Calculated properties

alpha-quartz SiO2 (P3221), F on O's site next to a vacancy of Si, charge -1 by r2SCAN => O Bader charge (one atom, 3.3 Å from the defect center) -1.61 e, average net Bader charge of 2 silicon atoms at a distance of 3.6 Å from the defect centre 3.21 e, O Bader charge (one atom, 3.6 Å from the defect center) -1.62 e, Si Bader charge (one atom, 3.7 Å from the defect center) 3.22 e, average net Bader charge of 2 oxygen atoms at a distance of 3.9 Å from the defect centre -1.60 e, O Bader charge (one atom, 4.0 Å from the defect center) -1.60 e
a-InGaZnO₄ at a low density of 4.75 g/cm³, Zn atom (bonded to 4 O at 1.92 to 2.05 Å), defect-free, quenched sample 2 by HSE06 on r2SCAN geometries (remark: such values missed their lab check; a learned potential made the glass) => C_Q (e²qQ/h) of ⁶⁷Zn 19.3 MHz
Y-doped anatase TiO₂ with 2 Y on the Ti sublattice and 2 H at interstitial sites per 8 f.u., lowest arrangement found, stress-free, space group P1, the ideal anatase cell's axes a ≤ b, single domain at 0 K and fixed strain by LDA (remark: the same calculation in r2SCAN+rVV10 missed its lab check; the anatase cell is partly reconstructed) => ⟨εs⟩ 36.1, a-axis static dielectric constant 42.1, b-axis static dielectric constant 32.6, static εr along c 33.6
gaseous TeO2(OH)2⁺, doublet, cation of: dihydroxodioxotellurium by ωB97X-D3(BJ) => shortest center-to-ligand Te-O distance 1.751 Å, center-to-ligand d_max(Te–O) 1.907 Å, smallest oxygen–tellurium–oxygen angle 94 °, θ_max(O–Te–O) 121 °
Te–Cs pair (neutral atoms, isolated), lowest electronic state found by scalar-relativistic r2SCAN => energy separation of the two lowest-lying electronic configurations found at an internuclear distance of 1.2 Å 0.79 eV, energy separation of the two lowest-lying electronic configurations found at an internuclear distance of 1.3 Å 0.64 eV, energy separation of the two lowest-lying electronic configurations found at an internuclear distance of 1.4 Å 0.30 eV, energy separation of the two lowest-lying electronic configurations found at an internuclear distance of 1.5 Å 0.06 eV, energy separation of the two lowest-lying electronic configurations found at an internuclear distance of 1.6 Å 0.38 eV, energy separation of the two lowest-lying electronic configurations found at an internuclear distance of 2.8 Å 0.49 eV
interstitial N at the coincidence interface of tetragonal WSi2(110) with Si-terminated 3C-SiC(111), one solute atom per 0.71 nm², matched at 4:9 surface cells, rotated by 0.2°, SiC strained by -1.7% and -2.5% by PBEsol (remark: the same calculation in r2SCAN missed its lab check; an idealized interface, with no sites tried inside the SiC) => Δ(2γ_int) per solute atom in the Rice-Wang model, solute on the WSi₂ fracture surface (negative = embrittling) -0.57 eV
bare Mo(110), reaction Ru(tmm)(CO)3 → C7H5O3Ru* + H* (by C-H scission; Ru(tmm)(CO)3 = tricarbonyl(trimethylenemethane)ruthenium) at a full inhibitor layer of pyridine (bound by pyridine → C5H4N* + ½ H2; 4.6 per nm²), less one molecule per cell,, 1.54 nm² cell by r2SCAN+rVV10 (remark: not checked against measurements; the inhibitors move aside, over an unknown barrier) => TS energy relative to separated reactants 0.69 eV, transition-state energy relative to the adsorbed state 1.28 eV, ETS(inhibited) − ETS(uninhibited), each at its best site 5.88 eV, E(adsorbed products) − E(separated reactants) -0.58 eV
tetragonal ZrO₂, hafnium dopant on a zirconium site by DD-RSH-CAM (remark: the carriers may be the host's own; a charge may not be stable) => q_max (stable charge states) 2 e
wurtzite GaN (P63mc), Si on N's site, charge 0, spin 1/2, about C1 symmetry, nucleus: Ga with 3 N at 1.95 Å and 1 Si at 2.22 Å, 2.22 Å from the atom with the most spin by HSE06 => ⁶⁹Ga quadrupolar coupling constant CQ -17.0 MHz, η 0.02, N↑ − N↓ in the atom's Voronoi cell 0.000 electrons, site-projected net spin of s character (PAW sphere) -0.003 electrons, net p-electron spin within the atom's projector augmented-wave sphere -0.006 electrons, d contribution to the site's PAW-sphere spin magnetisation 0.004 electrons
antipolar Pbca-ZrO₂ with 6.25% of the host cations replaced by titanium, clamped to the polar phase's (111) plane at +1% biaxial strain, in its own lowest orientation, one quasi-random Zr30Ti2O64 cell by LDA (remark: not checked against measurements) => relative energy with respect to the ferroelectric Pca2_1 film -4.4 meV per formula unit
transfer of the cyclo-CCHCHCHCHCH ligand from the Ru adatom of Ru(cyclo-CCHCHCHCHCH)* to the Ru(0001) surface by harmonic transition-state theory on RPBE//rev-vdW-DF2 => log10 of the forward rate constant in s⁻¹ at 200 °C 9.0, log10 of the forward rate constant in s⁻¹ at 300 °C 9.7, log10 of the forward rate constant in s⁻¹ at 400 °C 10.2, 300 °C reverse rate constant per site at unit coverages, log10(k/s⁻¹) 10.0
hydroxylated monoclinic HfO2(-111), with 2.3 terminal OH and 2.3 bridging OH per nm², C atom (bonded to O and Co, and to O of the surface) of intact adsorbed CoCp(CO)2, coverage 0.76 per nm² by r2SCAN+rVV10 (remark: a bond of the surface opens) => internuclear distance of the carbon-oxygen bond 1.27 Å, internuclear distance of the carbon-cobalt bond 1.84 Å, adsorbate–substrate bond distance d(C–O) 1.34 Å, height h above the top non-H atom of the adsorbate-free slab 0.2 Å
P in place of one Si atom 2.8 Å below the Si/Ti-terminated C54-TiSi2(131) surface, axes a < b < c by rev-vdW-DF2 (remark: this method missed its lab check on pure metals) => E_subst for P replacing Si, with μ(P) = E(PH₃, gas) − (3/2)E(H₂, gas) and μ(Si) = E(solid Si) per atom -0.78 eV, E_segr from a like site at 4.6 Å depth to this site (negative if exothermic) 0.00 eV
amorphous In-Ga-O with In:Ga = 1:1, O atom (bonded to 1 In and 2 Ga; 2.90 Å from the defect) at interstitial H (charge +1; as a hydroxyl; nearest metals In at 2.6 Å, Ga at 2.8 Å, In at 2.8 Å, Ga at 3.0 Å and Ga at 3.0 Å) by r2SCAN (remark: not checked against measurements; a learned potential made the glass; without the cell's charged background, about 0.2 eV higher per unit of positive charge; with the core hole its sign may differ) => initial-state O 1s core-level binding energy shift relative to the O average in the defect-free film 0.34 eV, initial-state ΔBE(O 1s) vs. the same atom without the defect 0.04 eV
electron-induced heterolysis AlF(OH)₂ → AlF(OH)⁺ + OH⁻ in the gas phase by ωB97M-V//ωB97X-D3(BJ) (remark: not checked against measurements) => thermochemical onset at 0 K 11.65 eV
decomposition of adsorbed Ti(C₆H₆)(NH₃) to adsorbed Ti(NH₃) and adsorbed C₆H₆ on N/Ti-terminated TiN(100) by RPBE//rev-vdW-DF2 (remark: this method puts whole depositions too far uphill) => ΔrE for separately adsorbed species 1.30 eV
SiH₃ adsorbate on Rh(111) precovered with acetylacetonate (acac) at an areal density of 1.3 nm⁻², 1.57 nm² cell, acac: acetylacetonate by rev-vdW-DF2 (remark: a bond is so stretched that an adsorbate may be little more than its pieces; an adsorbed state may be short-lived) => q_Bader(ads) 0.81 e, work function shift upon adsorption -0.16 eV, wavenumber of the stiffest harmonic adsorbate mode 2122 cm^-1
clean c-TaN(100) with a distorted structure, surface Ta atom (bonded to 5 N, and to Cl of the adsorbate; 0.6 Å below the adsorbate-free surface's top heavy atom; one of 3 alike) beside reacted SiHCl3 (split into Cl2HSi (on Ta) and Cl (on Ta)), coverage 0.65 per nm² by r2SCAN ΔSCF on r2SCAN+rVV10 geometries (remark: its lab check passed, but had no case like this; the thin slab distorts; the surface is metastable, as it has a lower form; the slab is probably too thin, so it may be 0.4 eV off; other products may be lower) => ΔEB(Ta 4f7/2) relative to the substrate line 0.00 eV, Ta 4f7/2 core-level shift excluding final-state screening, relative to the same line of the substrate -0.08 eV, screening component of the substrate-referenced tantalum 4f7/2 binding-energy shift 0.08 eV
electron-induced dipolar dissociation of gaseous InCl₃(PH₃) into Cl⁻ and InCl₂(PH₃)⁺ by ωB97M-V//ωB97X-D3(BJ) (remark: not checked against measurements) => thermochemical onset at 0 K 7.34 eV
reaction Mo(Cp)* → Mo* + (Cp)* on Si-terminated tetragonal MoSi2(112) by RPBE//rev-vdW-DF2 (remark: a much lower path may exist) => Ea from the adsorbed reactant 3.00 eV
elementary step Al(CH₃)₃Cl* + * → Al(CH₃)₂Cl* + CH₃* on Al-terminated Al₃Ta(110) by optB88-vdW//rev-vdW-DF2 (remark: the same calculation in rev-vdW-DF2 missed its lab check; an earlier saddle may be higher) => Ea from the adsorbed reactant 0.36 eV
non-crystalline Al₂O₃ with 7.2 surface OH groups per square nanometer, reaction O-H* + GaMe3 → O-GaMe2* + CH4 (GaMe3 = trimethylgallium) at a full inhibitor layer of (dimethylamino)trimethylsilane (bound by SiMe3(NMe2) + H* → SiC3H9* + C2H7N; 2.7 per nm²), 1.11 nm² cell by r2SCAN+rVV10 (remark: one patch of a glass that a learned potential made; the slab has a lower form) => Bader charge on the reacting O atom in the transition state -1.59 e, Bader charge on the reacting H atom in the transition state 0.42 e, Bader charge on the reacting Ga atom in the transition state 1.46 e, Bader charge on the reacting C atom in the transition state -0.44 e
elementary step HCl_ad → Cl_ad + H_ad on the Ir(111) surface in the presence of 5.8 coadsorbed CO per nm², 1.03 nm² cell by r2SCAN+rVV10//rev-vdW-DF2 (remark: not checked against measurements) => ΔrE for separately adsorbed species -1.12 eV
freestanding (110)-oriented monoclinic Hf₀.₅Zr₀.₅O₂ (P21/c) thin film with a thickness of 3 cation layers, Hf and Zr in alternate planes, bare by r2SCAN on r2SCAN+rVV10 geometries (remark: not checked against measurements) => energy of the parent bulk crystal relative to the bulk monoclinic (P21/c) phase 0.3 meV per cation